DFT results

compound; case; functional; remark; result
4H-SiC (P63mc) with Al on 6.25% of the C sites (3.0×10²¹ cm⁻³); periodic array of neutral dopants, site beside 4 Si (hexagonal), at the undoped r2SCAN lattice, site symmetry 3m, no spin-orbit coupling; TASK on r2SCAN geometries; "not checked against measurements; another form is close in energy, and other methods may prefer it; the conduction band edge is ill-defined"; "shift on doping of the fourth-lowest level into which the conduction band edge splits (minority spin) 0.021 eV; spectral weight of the fourth-lowest level into which the conduction band edge splits (minority spin) 10 %; shift on doping of the fifth-lowest level into which the conduction band edge splits (minority spin) 0.297 eV; spectral weight of the fifth-lowest level into which the conduction band edge splits (minority spin) 9.0 %; shift on doping of the sixth-lowest level into which the conduction band edge splits (minority spin) 0.457 eV; spectral weight of the sixth-lowest level into which the conduction band edge splits (minority spin) 23 %"
bromine-doped 2H-MoS2 (P63/mmc) at a doping concentration of 2.3×10²¹ cm⁻³ (6.25% of S sites); bulk layered crystal, periodic array of neutral dopants, at the undoped r2SCAN+rVV10 lattice, no spin-orbit coupling; r2SCAN on r2SCAN+rVV10 geometries; "not checked against measurements; its carriers are neither clearly free nor bound"; "shift on doping of the fourth-lowest level into which the conduction band edge splits 0.151 eV; spectral weight of the fourth-lowest level into which the conduction band edge splits 8 %"
4H-SiC (P63mc) with P on 6.25% of the C sites (3.0×10²¹ cm⁻³); periodic array of neutral dopants, site beside 4 Si (hexagonal), at the undoped r2SCAN lattice, site symmetry 3m, no spin-orbit coupling; HSE06 on r2SCAN geometries; "not checked against measurements; another form is close in energy, and other methods may prefer it; its carriers are neither clearly free nor bound; the conduction band edge is ill-defined"; "shift on doping of the fourth-lowest level into which the conduction band edge splits 0.152 eV; spectral weight of the fourth-lowest level into which the conduction band edge splits 19 %"
2H-MoSe2 (P63/mmc) substitutionally doped with bromine to 5.0×10²⁰ cm⁻³ (1.56% of the selenium sites); bulk layered crystal, periodic array of neutral dopants, at the undoped r2SCAN+rVV10 lattice, no spin-orbit coupling; TASK on r2SCAN+rVV10 geometries; "not checked against measurements; its carriers are neither clearly free nor bound; the conduction band edge is ill-defined"; "shift on doping of the fourth-lowest level into which the conduction band edge splits (majority spin) 0.064 eV; spectral weight of the fourth-lowest level into which the conduction band edge splits (majority spin) 16 %"
P-4m2 phase of Si3Ge in which nitrogen substitutes for 12.5% of the germanium atoms (1.5×10²¹ dopants per cm³); ordered alloy, periodic array of neutral dopants, at the undoped r2SCAN lattice, site symmetry m, no spin-orbit coupling; TASK on r2SCAN geometries; "not checked against measurements; another form is close in energy, and other methods may prefer it"; "shift on doping of the fourth-lowest level into which the conduction band edge splits (majority spin) 0.873 eV; spectral weight of the fourth-lowest level into which the conduction band edge splits (majority spin) 15 %"